Computed values

| Crystal | Space group | Theory | Result |
|---|---|---|---|
| monoclinic Li2Ag3PuO6 | C2/m, No. 12 | r²SCAN | electron effective mass in a direction tilted 8 degrees from the perpendicular to the ab plane 1.3 m_0; b-axis electron effective mass 1.6 m_0; me* at 8° from a 6.6 m_0 |
| monoclinic FeC2O4·2H2O | - | r2SCAN+U+rVV10 | me* (6° from [101]) 2.7 m_0; b-axis electron effective mass 3.9 m_0; me* (5° from [10−1]) 4.5 m_0 |